DFT results

InGaZnO4 (amorphous, quench rate = 3 K/ps), O atom (bonded to 3 In and 1 Zn; 3.05 Å from the defect) at an O vacancy (charge 0; the missing O was bonded to 1 In, 1 Ga and 2 Zn; nearest metals Ga at 1.5 Å, Zn at 1.5 Å, In at 2.2 Å, Zn at 2.5 Å and Zn at 3.6 Å) by DFT (r2SCAN) (remark: such values missed their lab check; a learned potential made the glass; the sign means little, as η is near 1) -> ¹⁷O quadrupolar coupling constant C_Q -1.51 MHz, η (EFG) 0.90
amorphous SiO2 surface bearing 4.1 OH groups per nm², (cyclopentadienyl)tris(dimethylamido)hafnium adsorbed on a full inhibitor layer of 2,2,6,6-tetramethyl-3,5-heptanedione (enol) (bound by Hthd + OH* → C11H19O2* + H2O; 1.4 per nm²), 1.45 nm² cell by transition-state theory on rev-vdW-DF2//r2SCAN+rVV10 (remark: not checked against measurements; one patch of a glass that a learned potential made; the reference layer relaxed to a lower form; the slab has a lower form; with estimated vibrations) -> Ea(molecular desorption, 250 °C) in the Arrhenius rate law 0.68 eV, 150 °C rate constant for desorption as the intact molecule, as log10(k/s⁻¹) 11.0, 250 °C rate constant for desorption as the intact molecule, as log10(k/s⁻¹) 12.5